Calculated properties

## SmRu7 intermetallic (space group Fm-3m)
DFT (PBE) results
density: 11.69 g/cm³
energy above the convex hull of competing phases: 365 meV per atom
electronic density of states at the Fermi level N(EF): 1.32 per eV per atom

## beryllium cobalt fluoride BeCoF5 (space group P4/n)
r2SCAN meta-GGA results
density: 3.66 g/cm³
energy above the convex hull of competing phases: 39 meV per atom
cohesive energy: 4.54 eV atom⁻¹

## Ba2Bi2Te2S3 (space group P-4m2)
r²SCAN+rVV10 results
density: 5.82 g/cm³
energy above the convex hull of competing phases: 81 meV per atom
cohesive energy: 3.85 eV atom⁻¹

## lithium manganese fluoride LiMnF4 (space group P21/c)
r2SCAN meta-GGA results
density: 3.51 g/cm³
energy above the convex hull of competing phases: -15 meV per atom
cohesive energy: 4.37 eV atom⁻¹

## cesium tin telluride Cs2SnTe3 (space group C2/m)
r2SCAN meta-GGA results
density: 4.29 g/cm³
energy above the convex hull of competing phases: -7 meV per atom
cohesive energy: 2.80 eV atom⁻¹

## rock-salt caesium hydride (space group Fm-3m)
r²SCAN+rVV10 results
density: 3.58 g/cm³
energy above the convex hull of competing phases: 6 meV per atom
cohesive energy: 1.85 eV atom⁻¹
experiment: density = 3.42 g/cm³ (rock salt, direct determination), cohesive energy = 82 kcal/mol

## zinc manganese fluoride ZnMnF5 (space group P-1)
r2SCAN meta-GGA results
density: 4.14 g/cm³
energy above the convex hull of competing phases: 69 meV per atom
cohesive energy: 3.97 eV atom⁻¹

## ZrFe4Co8 (space group I4/mmm)
r2SCAN meta-GGA results
density: 8.32 g/cm³
energy above the convex hull of competing phases: 101 meV per atom
cohesive energy: 4.89 eV atom⁻¹
electronic density of states at the Fermi level N(EF): 0.78 per eV per atom

## barium aluminum silicide Ba3Al2Si2 (space group Immm)
DFT (PBE) results
density: 3.93 g/cm³
energy above the convex hull of competing phases: -14 meV per atom
cohesive energy: 3.47 eV atom⁻¹
electronic density of states at the Fermi level N(EF): 0.49 per eV per atom

## cesium lanthanum oxide CsLa3O5 (space group R3m)
r2SCAN meta-GGA results
density: 6.12 g/cm³
energy above the convex hull of competing phases: 43 meV per atom
cohesive energy: 6.21 eV atom⁻¹

## Al2O3 (aluminium oxide) (space group C2/m)
r²SCAN+U results
density: 3.71 g/cm³
experiment: density = 3600 kg/m³ (θ, approximate value)

## calcium rhodium hydride Ca2RhH5 (space group P4/nmm)
r2SCAN meta-GGA results
density: 3.35 g/cm³
energy above the convex hull of competing phases: -12 meV per atom
cohesive energy: 3.34 eV atom⁻¹
experiment: Ca2RhH5 (fluorite-type metal lattice, Fm-3m): density = 3.4 g/cm³

## RbTlSe2 (space group I4/mcm)
r²SCAN+rVV10 results
density: 6.10 g/cm³
energy above the convex hull of competing phases: -49 meV per atom
cohesive energy: 2.96 eV atom⁻¹

## La3Sb2As (space group P-3m1)
r2SCAN meta-GGA results
density: 6.09 g/cm³
energy above the convex hull of competing phases: 15 meV per atom
cohesive energy: 4.91 eV atom⁻¹
electronic density of states at the Fermi level N(EF): 0.06 per eV per atom

## Ag2CrF6 (space group P1)
r²SCAN+U results
density: 4.94 g/cm³
energy above the convex hull of competing phases: 37 meV per atom

## Li3Hg intermetallic (space group Pm-3m)
r2SCAN meta-GGA results
density: 5.24 g/cm³
energy above the convex hull of competing phases: 21 meV per atom
cohesive energy: 1.56 eV atom⁻¹
electronic density of states at the Fermi level N(EF): 0.36 per eV per atom

## Ta5Si2B (space group Ima2)
DFT (PBE) results
density: 13.38 g/cm³
energy above the convex hull of competing phases: 1 meV per atom
cohesive energy: 7.65 eV atom⁻¹
electronic density of states at the Fermi level N(EF): 0.19 per eV per atom

## RbPd3As2 (space group C2/m)
r2SCAN meta-GGA results
density: 7.09 g/cm³
energy above the convex hull of competing phases: 30 meV per atom
cohesive energy: 3.59 eV atom⁻¹
electronic density of states at the Fermi level N(EF): 0.41 per eV per atom

## francium strontium antimonide FrSrSb (space group P4/nmm)
r²SCAN+rVV10 results
density: 4.99 g/cm³
energy above the convex hull of competing phases: -58 meV per atom

## sodium yttrium vanadium oxide Na3YV2O8 (space group P-3m1)
r²SCAN+rVV10 results
density: 3.22 g/cm³
energy above the convex hull of competing phases: 73 meV per atom
cohesive energy: 5.59 eV atom⁻¹

## BePO3F (space group P21)
r²SCAN+rVV10 results
density: 2.63 g/cm³
energy above the convex hull of competing phases: 8 meV per atom
cohesive energy: 5.59 eV atom⁻¹

## U4Al13 intermetallic (space group Im-3m)
DFT (PBE) results
density: 6.62 g/cm³
cohesive energy: 4.22 eV atom⁻¹
electronic density of states at the Fermi level N(EF): 0.93 per eV per atom

## SnBiAsTe (space group R-3m)
r²SCAN+rVV10 results
density: 7.63 g/cm³
energy above the convex hull of competing phases: 25 meV per atom
cohesive energy: 3.03 eV atom⁻¹
electronic density of states at the Fermi level N(EF): 0.03 per eV per atom

## Ti3GaB2 (space group Pmmm)
DFT (PBE) results
density: 5.25 g/cm³
energy above the convex hull of competing phases: 42 meV per atom
cohesive energy: 5.85 eV atom⁻¹
electronic density of states at the Fermi level N(EF): 0.43 per eV per atom